[r2SCAN+U] CuDy2KO4 [No. 194] (remark: 4f moments left out): magnetic moment per atom = 0.00 μB/atom
[r2SCAN+rVV10] WC-type MoN [P-6m2]: hyperbolic window width ΔE = 0.00 eV, metric chroma (C*) = 18, lightness in CIE L*a*b* colour space = 71, a* (+ red, − green) = 13, CIE 1976 colour parameter b* = 13, minimum principal-axis plasma energy ħω_p,min = 7.41 eV
[DFT (r2SCAN)] ordered Cs2Te1.5Se0.5S [No. 2]: r2SCAN electronic dielectric constant = 5.91
[DFT (r2SCAN)] Ta2CN [P63/mmc]: shear modulus G = 205 GPa, elastic modulus = 512 GPa
[hybrid DFT (HSE06)] KMg2S4Y [No. 164]: calculated minimum direct band gap = 4.19 eV
[r2SCAN+rVV10] ordered GaSe0.5S0.5 [No. 186]: mean atomic volume = 23.1 Å3/atom
[DFT (r2SCAN)] K3NaO [No. 221]: K_0 = 13 GPa
[DFT (PBEsol)] B2TaTi [No. 26]: mass density = 9.69 g/cm³, formation energy with respect to competing phases = -14 meV atom⁻¹, electronic density of states at the Fermi level N(E_F) = 0.33 per eV per atom
[hybrid DFT (HSE06)] Se2Te [No. 164] (remark: without spin-orbit coupling): calculated band gap = 0.00 eV
[r2SCAN+rVV10] Al2GeSb4Zn [No. 121]: shear modulus G = 32 GPa, elastic modulus = 80 GPa
[DFT (r2SCAN)] B8Hf3Mg(0001) surface [No. 191]: E_surf = 3.64 J/m^2
[DFT (r2SCAN)] indium β-alumina (Al11InO17): phonon mean free path at 50% cumulative lattice thermal conductivity at 300 K (BTE, r2SCAN) = 16.3 nm, proportion of heat-carrying phonon scattering due to four-phonon interactions in an r2SCAN BTE calculation at 300 K = 12.0 %
[r2SCAN+rVV10] Cu3In6SiTe13Tl [No. 1]: K_0 = 27 GPa
[r2SCAN with the coupling to phonons] Fe7Ru2Si9 [No. 164], spin-orbit: if heavy: r2SCAN electronic specific heat coefficient γ, including any spin-orbit correction = 4.06 mJ/(mol K²)
[r2SCAN+rVV10] SSb2Se2 [No. 62]: mean atomic volume = 27.2 Å3/atom
[DFT (r2SCAN)] orthorhombic BaSi2: shear modulus G = 21 GPa, elastic modulus = 51 GPa
[DFT (r2SCAN)] AlInMgO8Zn4 [No. 6]: K_0 = 160 GPa
[MPB, on r2SCAN with the gap of HSE06] Hf3O12SiTi2 [No. 88]: lower wavelength bound of a waveguide's anomalous-dispersion regime = 555 nm
[DFT (r2SCAN)] Bi3ClS4(100) surface [No. 11]: E_surf = 0.06 J/m^2
[Eliashberg theory (on r2SCAN's linear response, with PBEsol's spin-orbit correction)] ordered Ta0.5Nb0.5C [No. 166]: ξ_clean (r²SCAN, incl. spin-orbit coupling correction, if any) = 44 nm, λ × mean-squared phonon energy from r2SCAN (SOC correction included, if any) = 1264 meV², α²F-weighted log-average phonon energy from r2SCAN, including any correction for SOC = 22.9 meV
[r2SCAN+U] La2MoO6Sr [No. 14]: K_0 = 132 GPa
[DFT (r2SCAN)] alpha-CdP2(011) surface (remark: may be polar): E_surf = 0.67 J/m^2
[r2SCAN+U] O3TiV [No. 148]: mean atomic volume = 10.5 Å3/atom
[r2SCAN+rVV10] OSb2Se2(60-1) surface [No. 12]: E_surf = 0.31 J/m^2